Relaxed structures from a DFT study of these cases:
- Br in place of one Si atom in the top plane of the Co/Si-terminated CoSi2(110) surface
- Br in place of one Si atom 1.9 Å below the Co/Si-terminated CoSi2(110) surface
- Br in place of one Si atom 3.8 Å below the Co/Si-terminated CoSi2(110) surface

They can include metastable forms, forms that only their symmetry keeps from distorting, and reference structures, such as a clean host or a free molecule. Many lattices were held, and may come from another functional. Learned potentials proposed many of the starting structures, and made any amorphous part.

A slab (1 Br, 24 Co and 47 Si atoms), relaxed in rev-vdW-DF2 with the first 24 atoms held:
72
Lattice="9.2596 0 0 -3.0865 8.73 0 0 0 23" pbc="T T F"
Si 0.772 1.091 5.5
Co 3.086 1.091 5.5
Si 5.401 1.091 5.5
Co 0 3.274 5.5
Si 2.315 3.274 5.5
Si 6.945 3.274 5.5
Si -0.772 5.456 5.5
Si 3.858 5.456 5.5
Co 6.173 5.456 5.5
Si 0.772 7.639 5.5
Co 3.086 7.639 5.5
Si 5.402 7.639 5.5
Co 0 0 7.39
Si 2.315 0 7.39
Si 6.945 0 7.39
Si -0.772 2.183 7.39
Si 3.858 2.183 7.39
Co 6.173 2.183 7.39
Si 0.772 4.365 7.39
Co 3.087 4.365 7.39
Si 5.401 4.365 7.39
Si -2.315 6.548 7.39
Co 0 6.548 7.39
Si 2.315 6.548 7.39
Si 0.774 1.09 9.284
Co 3.092 1.088 9.289
Si 5.402 1.094 9.285
Co -0.001 3.272 9.299
Si 2.315 3.269 9.282
Si 6.943 3.276 9.284
Si 3.85 5.447 9.289
Si -0.776 5.455 9.282
Co 6.168 5.46 9.289
Si 0.765 7.629 9.288
Co 3.088 7.641 9.275
Si 5.404 7.641 9.285
Si 6.96 0.022 11.147
Si 2.297 6.524 11.135
Si 3.847 2.172 11.198
Co 6.169 2.192 11.178
Si 8.477 2.168 11.177
Co 3.077 4.348 11.179
Si 0.769 4.362 11.19
Si 5.387 4.362 11.168
Co -0.013 6.533 11.179
Si 6.938 6.533 11.199
Co -3.077 8.729 11.179
Si -0.77 8.715 11.168
Co -0.03 3.232 13.03
Co 3.081 7.631 12.96
Co 3.09 1.036 13.06
Si 0.774 1.059 13.11
Si 5.406 1.072 13.084
Si 2.286 3.253 13.092
Si 6.913 3.265 13.109
Si -0.781 5.423 13.092
Si 3.793 5.426 13.111
Co 6.118 5.442 13.064
Si 0.765 7.569 13.11
Si 5.381 7.638 13.085
Si 8.411 2.076 14.847
Si 3.82 2.18 14.908
Si 5.276 4.326 14.905
Si -2.302 6.516 14.906
Si 2.392 6.656 14.945
Si -0.764 8.604 14.907
Co 6.116 2.165 14.955
Co 2.976 4.37 14.993
Co 0.041 6.447 14.993
Si 3.825 8.683 14.952
Co 6.176 8.673 14.956
Br 0.819 4.435 16.263

A slab (1 Br, 24 Co and 47 Si atoms), relaxed in rev-vdW-DF2 with the first 24 atoms held:
72
Lattice="9.2596 0 0 -3.0865 8.73 0 0 0 23" pbc="T T F"
Si 0.772 1.091 5.5
Co 3.086 1.091 5.5
Si 5.401 1.091 5.5
Co 0 3.274 5.5
Si 2.315 3.274 5.5
Si 6.945 3.274 5.5
Si -0.772 5.456 5.5
Si 3.858 5.456 5.5
Co 6.173 5.456 5.5
Si 0.772 7.639 5.5
Co 3.086 7.639 5.5
Si 5.402 7.639 5.5
Co 0 0 7.39
Si 2.315 0 7.39
Si 6.945 0 7.39
Si -0.772 2.183 7.39
Si 3.858 2.183 7.39
Co 6.173 2.183 7.39
Si 0.772 4.365 7.39
Co 3.087 4.365 7.39
Si 5.401 4.365 7.39
Si -2.315 6.548 7.39
Co 0 6.548 7.39
Si 2.315 6.548 7.39
Si 0.776 1.094 9.277
Co 3.093 1.087 9.277
Si 5.405 1.097 9.288
Co 0 3.269 9.295
Si 2.316 3.267 9.279
Si 6.95 3.277 9.287
Si -0.777 5.449 9.278
Si 3.856 5.456 9.284
Co 6.169 5.459 9.301
Si 0.768 7.632 9.281
Co 3.083 7.642 9.278
Si 5.395 7.639 9.282
Si 2.299 6.534 11.148
Si -0.788 8.703 11.141
Si 6.941 0.014 11.165
Co 9.252 0.009 11.16
Si -0.756 2.206 11.219
Si 3.862 2.184 11.174
Co 6.184 2.201 11.186
Si 0.777 4.362 11.184
Co 3.091 4.357 11.165
Si 5.405 4.376 11.197
Co -0.016 6.528 11.164
Si 6.935 6.535 11.212
Co 3.081 1.035 12.996
Co 3.063 7.614 13.019
Si 5.363 7.661 13.047
Si 0.775 1.082 13.081
Si 5.39 1.075 13.077
Si 2.309 3.238 13.078
Co 0.022 3.308 13.101
Si 6.943 3.263 13.113
Si 3.826 5.431 13.074
Si -0.758 5.457 13.108
Co 6.154 5.459 13.133
Si 0.747 7.585 13.095
Si 8.423 2.119 14.834
Si 3.814 2.095 14.929
Co 6.124 2.134 14.948
Co 3.049 4.325 14.912
Si 5.276 4.252 14.855
Si 2.303 6.492 14.876
Si -2.329 6.61 14.92
Si -0.767 8.674 14.916
Si 3.855 8.699 14.914
Co 6.16 8.711 14.916
Co 0.032 6.508 14.979
Br -1.272 5.6 16.852

A slab (1 Br, 24 Co and 47 Si atoms), relaxed in rev-vdW-DF2 with the first 24 atoms held:
72
Lattice="9.2596 0 0 -3.0865 8.73 0 0 0 23" pbc="T T F"
Si 0.772 1.091 5.5
Co 3.086 1.091 5.5
Si 5.401 1.091 5.5
Co 0 3.274 5.5
Si 2.315 3.274 5.5
Si 6.945 3.274 5.5
Si -0.772 5.456 5.5
Si 3.858 5.456 5.5
Co 6.173 5.456 5.5
Si 0.772 7.639 5.5
Co 3.086 7.639 5.5
Si 5.402 7.639 5.5
Co 0 0 7.39
Si 2.315 0 7.39
Si 6.945 0 7.39
Si -0.772 2.183 7.39
Si 3.858 2.183 7.39
Co 6.173 2.183 7.39
Si 0.772 4.365 7.39
Co 3.087 4.365 7.39
Si 5.401 4.365 7.39
Si -2.315 6.548 7.39
Co 0 6.548 7.39
Si 2.315 6.548 7.39
Si 0.764 1.08 9.316
Co 3.089 1.084 9.261
Si 5.398 1.082 9.283
Co -0.007 3.274 9.261
Si 2.31 3.267 9.282
Si 6.92 3.265 9.297
Si 3.853 5.449 9.3
Si -0.779 5.45 9.283
Co 6.171 5.459 9.289
Si 0.772 7.613 9.297
Co 3.09 7.638 9.289
Si 5.404 7.643 9.313
Si 8.413 2.217 11.103
Si -0.715 8.671 11.103
Si 3.811 2.149 11.196
Co 6.118 2.159 11.198
Si 0.756 4.309 11.196
Co 3.072 4.344 11.183
Si 5.383 4.349 11.169
Co -0.004 6.488 11.198
Si 2.305 6.525 11.168
Si 6.929 6.514 11.209
Si 3.831 8.704 11.209
Co 6.151 8.699 11.207
Co 3.06 1.046 13.058
Si 5.359 1.064 13.13
Co -0.034 3.233 13.058
Si 2.361 3.338 13.141
Si -0.784 5.407 13.129
Si 3.819 5.402 13.136
Co 6.159 5.376 13.056
Co 3.015 7.599 13.056
Si 6.91 3.19 13.158
Si 5.289 7.48 13.167
Si 0.704 7.578 13.158
Br 0.709 1.002 13.268
Si 3.771 2.099 15.019
Co 6.113 2.132 15.02
Si 0.722 4.255 15.019
Co 3.07 4.342 15.037
Si 5.397 4.349 15.001
Si 6.881 6.444 15.006
Co -0.028 6.474 15.02
Si 2.301 6.538 15.001
Si 3.781 8.635 15.007
Co 6.073 8.589 15.091
Si 8.373 2.364 15.253
Si -0.563 8.682 15.253

A slab (1 Br, 24 Co and 47 Si atoms), relaxed in rev-vdW-DF2 with the first 24 atoms held:
72
Lattice="9.2596 0 0 -3.0865 8.73 0 0 0 23" pbc="T T F"
Si 0.772 1.091 5.5
Co 3.086 1.091 5.5
Si 5.401 1.091 5.5
Co 0 3.274 5.5
Si 2.315 3.274 5.5
Si 6.945 3.274 5.5
Si -0.772 5.456 5.5
Si 3.858 5.456 5.5
Co 6.173 5.456 5.5
Si 0.772 7.639 5.5
Co 3.086 7.639 5.5
Si 5.402 7.639 5.5
Co 0 0 7.39
Si 2.315 0 7.39
Si 6.945 0 7.39
Si -0.772 2.183 7.39
Si 3.858 2.183 7.39
Co 6.173 2.183 7.39
Si 0.772 4.365 7.39
Co 3.087 4.365 7.39
Si 5.401 4.365 7.39
Si -2.315 6.548 7.39
Co 0 6.548 7.39
Si 2.315 6.548 7.39
Si 0.776 1.095 9.263
Co 3.085 1.084 9.284
Si 5.388 1.084 9.27
Co -0.008 3.27 9.275
Si 2.314 3.272 9.279
Si 6.929 3.278 9.29
Si -0.773 5.444 9.273
Si 3.86 5.457 9.281
Co 6.173 5.48 9.301
Si 0.778 7.628 9.294
Co 3.107 7.643 9.3
Si 5.429 7.679 9.334
Si 8.414 2.17 11.124
Si 6.948 0.019 11.166
Co 0.052 0.073 11.222
Si 3.798 2.159 11.2
Co 6.095 2.18 11.162
Si 0.776 4.314 11.179
Co 3.092 4.37 11.191
Si 5.403 4.378 11.174
Co 0.026 6.481 11.168
Si -2.294 6.564 11.163
Si 2.331 6.556 11.18
Si -0.753 8.677 11.151
Co 0.042 3.044 13.006
Si 6.928 3.255 13.025
Si 0.771 7.602 13.034
Si 5.412 7.657 12.995
Co 2.884 1.035 13.075
Si 5.278 1.106 13.054
Si 2.31 3.265 13.111
Si -0.705 5.324 13.057
Si 3.859 5.461 13.08
Co 6.21 5.472 13.086
Co 3.096 7.681 13.1
Co 0.234 0.358 14.437
Si 7.19 0.204 14.709
Si -2.217 6.825 14.697
Si 5.346 4.344 14.85
Si 3.821 2.176 14.87
Co 6.101 2.211 14.912
Si 0.749 4.273 14.893
Co 0.04 6.477 14.92
Si 2.297 6.496 14.853
Si 8.35 2.375 14.967
Co 3.085 4.378 14.968
Si -0.575 8.643 15.019
Br 1.099 1.001 16.727

A slab (1 Br, 24 Co and 47 Si atoms), relaxed in rev-vdW-DF2 with the first 24 atoms held:
72
Lattice="9.2596 0 0 -3.0865 8.73 0 0 0 23" pbc="T T F"
Si 0.772 1.091 5.5
Co 3.086 1.091 5.5
Si 5.401 1.091 5.5
Co 0 3.274 5.5
Si 2.315 3.274 5.5
Si 6.945 3.274 5.5
Si -0.772 5.456 5.5
Si 3.858 5.456 5.5
Co 6.173 5.456 5.5
Si 0.772 7.639 5.5
Co 3.086 7.639 5.5
Si 5.402 7.639 5.5
Co 0 0 7.39
Si 2.315 0 7.39
Si 6.945 0 7.39
Si -0.772 2.183 7.39
Si 3.858 2.183 7.39
Co 6.173 2.183 7.39
Si 0.772 4.365 7.39
Co 3.087 4.365 7.39
Si 5.401 4.365 7.39
Si -2.315 6.548 7.39
Co 0 6.548 7.39
Si 2.315 6.548 7.39
Si -0.708 5.404 9.216
Si 5.331 7.682 9.216
Si 0.768 1.049 9.321
Co 3.093 1.101 9.277
Si 5.401 1.094 9.298
Co 0 3.233 9.297
Si 6.93 3.24 9.316
Si 2.317 3.275 9.298
Si 3.831 5.431 9.316
Co 6.147 5.419 9.263
Si 0.733 7.622 9.321
Co 3.048 7.625 9.297
Co 9.24 0.006 11.241
Si 2.372 0.081 11.196
Co 6.172 2.139 11.223
Si 8.487 2.147 11.205
Si 3.836 2.152 11.219
Si 5.305 4.229 11.237
Si 0.739 4.333 11.207
Co 3.045 4.35 11.223
Co 0.012 6.531 11.241
Si 2.281 6.535 11.206
Br 6.89 6.471 11.248
Si 3.839 8.689 11.207
Co 3.079 1.082 13.101
Co -0.023 3.235 13.067
Co 3.056 7.604 13.067
Si 0.753 1.049 13.194
Si 5.401 1.066 13.169
Si 6.93 3.201 13.177
Si 2.29 3.266 13.169
Si 3.793 5.419 13.178
Co 6.113 5.373 13.216
Si 0.736 7.608 13.194
Si -0.687 5.397 13.302
Si 5.317 7.7 13.302
Si 3.823 2.134 15.026
Si -0.762 2.223 15.043
Si 5.328 4.262 14.974
Si -2.283 6.595 14.953
Si 2.349 6.572 15.043
Si 2.335 0.029 15.051
Co 9.249 0.022 15.1
Co 6.158 2.127 15.055
Si 0.719 4.266 15.075
Co 3.038 4.333 15.055
Co 0.023 6.546 15.1
Si 3.781 8.648 15.075
